| crystal | space group | system | theory | ionization potential (IP) [eV] |
|---|---|---|---|---|
| (11-20)-oriented rhombohedral Cd3Hg2S4Se surface | No. 160 | film 8.5 angstroms in thickness | PBE0 | 6.71 |